First-principles data

DFT-LDA run on Hf2Mn3Co (space group R-3m) (remark: doubtful) finished: E_form = -0.34 eV per atom
LAK run on K2O (space group Pnma) (remark: doubtful: it includes the strain energy of another functional's geometry) finished: E_form = -1.21 eV per atom [expt.: K2O (Fm-3m): formation enthalpy -361.5 kJ/mol, or -1.249 eV/atom (298 K)]
MS1 run on Hf2ZrSe3Te3 (space group P3m1) (remark: doubtful: it includes the strain energy of another functional's geometry) finished: E_form = -1.11 eV per atom
rev-vdW-DF2 run on Nb2ZrSe4Te2 (space group P-3m1) finished: E_form = -0.86 eV per atom
HSE06 hybrid DFT run on KBiSSe (space group R3m), R3m ordering, 50% unlike pairs finished: E_form = -0.83 eV per atom
PET-OMat-S (machine-learned potential) run on Mo2InC (space group P63/mmc) finished: E_form = -0.04 eV per atom
rVV10 run on C4H12Br4FeP (space group F-43m) finished: E_form = -0.43 eV per atom
PET-OMat-S (machine-learned potential) run on Mn3Al2Si (space group Cmmm) finished: E_form = -0.32 eV per atom
DFT-LDA run on Zr3Ru2Cu (space group P4/mmm) (remark: doubtful: it includes the strain energy of another functional's geometry) finished: E_form = -0.44 eV per atom
r2SCAN meta-GGA run on CoPtFe6 (space group P-6m2) (remark: not the ground state) finished: E_form = -0.01 eV per atom
vdW-DF run on Nb2Pt2S6TeSe (space group Cm) (remark: doubtful: it includes the strain energy of another functional's geometry) finished: E_form = -0.61 eV per atom
DFT-LDA run on GaAlPSb (space group P3m1) finished: E_form = -0.20 eV per atom
WC run on ZrNbPd2Si4 (space group Pm) finished: E_form = -0.51 eV per atom
HSE06 hybrid DFT run on IrPdSi (space group P4/nmm) (remark: doubtful: it includes the strain energy of another functional's geometry) finished: E_form = -0.47 eV per atom
HSE06 hybrid DFT run on Ag3P (space group Pm-3m) finished: E_form = 0.11 eV per atom
HSE06 hybrid DFT run on Li2CdSiSe2Te2 (space group Fmm2) finished: E_form = -0.78 eV per atom
LAK run on Sn3Cd2S5 (space group R3m) (remark: doubtful: it includes the strain energy of another functional's geometry) finished: E_form = -0.58 eV per atom
HSE06 hybrid DFT run on Pb2GeI6 (space group R-3m) (remark: doubtful: it includes the strain energy of another functional's geometry) finished: E_form = -0.65 eV per atom
DFT (PBEsol) run on CuInBr4 (space group I-4) finished: E_form = -0.77 eV per atom
DFT-LDA run on Ge4Sn2STe5 (space group P3m1) finished: E_form = -0.16 eV per atom
r2SCAN meta-GGA run on CoCuNi4Al8 (space group P2/m) finished: E_form = -0.56 eV per atom
PET-OMat-S (machine-learned potential) run on AgIrRh4Ni2Al8 (space group Imm2) finished: E_form = -0.78 eV per atom
r2SCAN meta-GGA run on Li2MoSe4 (space group Fd-3m) finished: E_form = -0.75 eV per atom
BEEF-vdW run on Mg2GaN (space group R-3m) finished: E_form = -0.44 eV per atom
r2SCAN meta-GGA run on Ga4AlAs3Sb2 (space group Imm2) finished: E_form = -0.37 eV per atom
r2SCAN meta-GGA run on Zr4HfAlN6 (space group C2/m) finished: E_form = -1.49 eV per atom
r2SCAN meta-GGA run on FeCu9Zn2 (space group P4/mmm) (remark: doubtful: it includes the strain energy of another functional's geometry) finished: E_form = 0.02 eV per atom
DFT (PBEsol) run on Mn3CuAl4 (space group Pmmm) finished: E_form = -0.22 eV per atom
DFT (PBEsol) run on In2Al5P3As4 (space group R3m) finished: E_form = -0.38 eV per atom
DFT (PBEsol) run on Zr12Al5GaN6 (space group P-62m) finished: E_form = -1.24 eV per atom
MS-B86bl run on Sb4As2SeS2 (space group P1), atomic ordering with P1 symmetry (remark: doubtful: it includes the strain energy of another functional's geometry) finished: E_form = -0.01 eV per atom
r2SCAN meta-GGA run on FeB2 (space group P6/mmm) (remark: doubtful: it includes the strain energy of another functional's geometry) finished: E_form = 0.12 eV per atom